First-principles data

According to rev-vdW-DF2, the reaction 4 Al(CH3)3(g) + RhCl3(g) → RhAl(s) + 3 Al(CH3)2Cl(g) + 6 CH3(g) (remark: this method missed its lab check, putting depositions too far uphill) has a ΔE<sub>rxn</sub> (electronic) of 2.36 eV, a free energy of reaction, ΔG<sub>r</sub>, at 200 °C and a partial pressure of 1 bar for each gas of -0.50 eV, a free energy of reaction, ΔG<sub>r</sub>, at 300 °C and a partial pressure of 1 bar for each gas of -1.00 eV and a free energy of reaction, ΔG<sub>r</sub>, at 400 °C and a partial pressure of 1 bar for each gas of -1.49 eV.

According to r2SCAN on HSE06 geometries, F on C's site next to a vacancy of Si in 4H-SiC in P63mc (4H polytype, charge +1, spin 1, on the hexagonal site of Si and the quasi-cubic site of C, about Cs symmetry, nucleus: Si with 4 C at 1.83 to 1.90 Å, 1.83 Å from the atom with the most spin, mean of 2 alike, the higher in isotropic coupling's size of 2 such) (remark: the isotropic part lacks core polarization) has a ²⁹Si isotropic hf coupling (A<sub>xx</sub> + A<sub>yy</sub> + A<sub>zz</sub>)/3 of 10.9 MHz and an anisotropic HF interaction constant b for ²⁹Si (defined by A∥ = a + 2b) of -0.45 MHz.